* (11-20) ordered Ba0.8Ca0.2Te surface (R-3m, #166), 9.6 Å thick film: HSE06 computed band gap 2.32 eV
* MoPt5, (010)-oriented slab, ~12 Å thick: v2-sregTM computed band gap 0.00 eV
* VMo4 (C2/m), (001) surface, 5.3 Å film: HSE06 computed band gap 0.00 eV
* (11-20) Pt3NiAl5 surface (P3m1, #156), 4.1 Å thick film: HSE06 computed band gap 0.00 eV
* (001) Zr8Au surface (I4/mmm, #139), 4.2 Å thick film: HSEsol computed band gap 0.00 eV
* (0001) aluminium surface (R-3m, #166), 14.0 Å thick film: HSE06 computed band gap 0.00 eV [experiment: bulk Al (phase not stated): band gap 0 eV (a metal, no gap)]
* CsF2, (001)-oriented slab, ~11 Å thick: HSE06 computed band gap 0.00 eV
* Ti2Mn3Te4 (Cm, #8): r²SCAN (remark: doubtful) computed band gap 0.00 eV
* (110) Al2SSe2 surface (Imm2, #44), 10.8 Å thick film: HISS computed band gap 3.64 eV
* ordered RbKZnSi0.5Ge0.5 (Amm2, #38): HSE06 computed band gap 0.77 eV
* Mo4CP (I422, #97): HSE06 computed band gap 0.00 eV
* NbSe2IBr (P-1, #2), 2D sheet, number of layers: 4: HSE06+D3(BJ) computed band gap 1.83 eV